Calculated properties

With BLYP, we obtain for the V2MoGe6(001) surface [C222] (film thickness 19.7 Å) (remark: doubtful: it includes the strain energy of another functional's geometry) a surface energy of 0.61 J/m².

With r²SCAN, we obtain for the AuO(110) surface [I4_1/a] (film thickness 9.6 Å) a surface energy of 0.93 J/m².

Calculations on the TaCo(10-10) surface [P6_3/mmc] (film thickness 4.3 Å) with EAM (force field) yield a surface energy of 2.04 J/m².

Calculations on the Cs3Au2Br(110) surface [P4/mmm] (film thickness 5.9 Å) with HSE yield a surface energy of 0.12 J/m².

Calculations on the FePtNi2(100) surface [I-4m2] (film thickness 3.6 Å) with GGA-PBEsol yield a surface energy of 2.53 J/m².

Calculations on the Sr2SnS3(001) surface [C2/c] (film thickness 11.9 Å) with PET-OMat-S (machine-learned potential) yield a surface energy of 0.39 J/m².

With PET-OMAD-S (machine-learned potential), we obtain for the (101) surface of YScAg4 [P4/mmm] (10.0 Å film) a surface energy of 1.47 J/m².

Calculations on the FrLuS2(11-20) surface [P6_3/mmc] (film thickness 9.9 Å) with HSE yield a surface energy of 0.48 J/m².

Calculations on the Ag5Al2(110) surface [I4/mmm] (film thickness 8.7 Å) with r²SCAN yield a surface energy of 1.00 J/m².

With HSEsol, we obtain for the CaFeNiAs2(100) surface [I-4m2] (film thickness 6.0 Å) (remark: not the ground state; doubtful: it includes the strain energy of another functional's geometry) a surface energy of 1.14 J/m².

Calculations on the Zr2RuZn(110) surface [P4/mmm] (film thickness 9.2 Å) with HSE (remark: doubtful: it includes the strain energy of another functional's geometry) yield a surface energy of 1.85 J/m².

Calculations on the PbSn2S2Se(110) surface [Cmc2_1] (film thickness 17.0 Å) with rev-vdW-DF2 (remark: doubtful: it includes the strain energy of another functional's geometry) yield a surface energy of 0.22 J/m².

With SevenNet-0 (machine-learned potential), we obtain for the La6Sn3O2(101) surface [I4/mmm] (film thickness 9.5 Å) a surface energy of 0.62 J/m².

Calculations on the Sc2FePt(110) surface [P4/mmm] (film thickness 11.2 Å) with r²SCAN+rVV10 yield a surface energy of 1.64 J/m².

With HSE, we obtain for the CaAs2(001) surface [Pnma] (film thickness 5.2 Å) (remark: doubtful: it includes the strain energy of another functional's geometry) a surface energy of 0.67 J/m².

Calculations on the (11-20) surface of Hg2ZnSTe2 [P3m1] (4.4 Å film) with PET-MAD-S 1.6 (machine-learned potential) yield a surface energy of 0.18 J/m².